Simulation summary

inverse spinel Fe$_2$MgO$_4$ (Imma, No. 74), (011) facet, terminated by a half-occupied layer of Mg, with Fe beneath by r²SCAN+U → surface energy σ 1.89 J/m²
Mo$_{0.75}$Nb$_{0.25}$Pt (Pmma, No. 51), configurationally random alloy by r2SCAN → mean atomic volume 15.4 Å³ per atom
theta-Al2O3 (C2/m), Mg on Al's site next to interstitial H by HSE06 → pairing energy (energy released on pairing) for p-type limit, E$_F$ = E$_v$ 0.27 eV, pairing energy (energy released on pairing) for E$_F$ = E$_v$ + E$_g$/2 0.86 eV, pairing energy (energy released on pairing) for n-type limit, E$_F$ = E$_c$ -0.41 eV, pairing energy (energy released on pairing) for neutral defects 5.70 eV
As$_2$SeS$_2$ (P2$_1$/c, No. 14), (101) facet, AsSeS-terminated, with As$_2$S$_2$ beneath, from the bulk band edges by HSE06 → ionisation energy 6.21 eV
cubic AlLaO$_3$ (Pm$\bar{3}$m, No. 221), (100) facet, terminated by a half-occupied layer of LaO, with AlO$_2$ beneath by r2SCAN → La surface-atom displacement along the outward normal, referenced to the slab center -0.21 angstrom, O surface-atom displacement along the outward normal, referenced to the slab center 0.04 angstrom
R-Nb$_2$O$_5$, Cl atom occupying an O lattice site, on the 4i (0.15, 0, 0.51) site by HSE06 (remark: further charges may be stable) → 0–0 transition energy for hole capture starting from charge state 0 3.56 eV, structural relaxation energy after a defect of charge 0 captures a hole 0.44 eV, mean phonon energy ħω for hole capture at q = 0 91 meV, lower-bound estimate of the Huang–Rhys parameter S for hole trapping in charge state 0 4.8, classical barrier ΔE$_b$ for non-radiative hole capture in the 0 charge state 5.60 eV, PL band maximum ħω_max for radiative capture of a VBM hole in charge state 0 3.13 eV
Hf$_{0.75}$Ti$_{0.25}$Si (Pnma, No. 62), configurationally random alloy by r2SCAN → mean first-shell distance R for Ti–Si pairs 2.69 angstrom, mean first-shell distance R for Hf–Si pairs 2.73 angstrom
InSb3S6 (P21/m), (100) surface, ending in S over Sb and, on the other side, ending in Sb over S by r²SCAN+rVV10 → mean surface energy γ 0.21 J/m², unoccupied surface-state depth (E$_c$ − E$_{ss}$) 0.20 eV, mean tensile surface stress averaged over in-plane directions -0.1 N/m
Zn$_4$Pd$_4$La$_3$ (Immm, No. 71), (001) facet, LaPd$_2$-terminated, with La beneath by r2SCAN → WF 3.45 eV
bonshtedtite (Na$_3$FeCO$_7$P), (010) facet, terminated by a half-occupied layer of Na, with O beneath by r²SCAN+U → magnetic moment within the atomic spheres of the uppermost Fe atoms 3.37 Bohr magnetons
α-SrCN$_2$ (Pnma, No. 62), Li atom occupying a Sr lattice site, in the growth regime where the defect forms most readily by r²SCAN with HSE06 band edges (remark: further charges may be stable) → formation energy (charge 0, Fermi level at VBM) 2.95 eV, formation energy (charge -1, Fermi level at VBM) 4.31 eV
CrCs$_2$O$_4$ (Pnma, No. 62), (101) facet, O-terminated, with O beneath, from the bulk band edges by r2SCAN → EA 3.11 eV